Within r2SCAN+SOC, the (110) Zr₂AuB₂ surface in Cmmm (12.2 Å thin film) is found to have a work function of 3.4 eV.

the (11-20) AgNiS₂ surface in P6₃/mmc (6.6 Å thin film) was studied in DFT (r2SCAN), where its work function equals 5.3 eV.

the (010) ZrTiMo₂C₄ surface in C2/m (6.2 Å thin film) was studied in DFT (r2SCAN), where its work function equals 3.8 eV.

Within WC, the (110) VWSn surface in I4/mmm (8.9 Å thin film) (remark: doubtful) is found to have a work function of 4.5 eV.

The (100) surface of AgIn5Sb in I4mm (8.2 Å film) was studied in hybrid DFT (HSE06) (remark: doubtful: the cells may differ in a second way, such as a distortion that only some of them made, so their differences needn't come from the stated change), where its work function equals 4.1 eV.

the (001) Hf₄TaN₄ surface in I4/m (9.1 Å thin film) was studied in DFT-PBEsol, where its work function equals 3.0 eV.

The (110) surface of LaYRhCu in F-43m (7.4 Å film) was studied in DFT (r2SCAN), where its work function equals 3.0 eV.

Within hybrid DFT (HSE06), the (100) YAu₂Ga₂ surface in I4/mmm (4.0 Å thin film) is found to have a work function of 4.4 eV.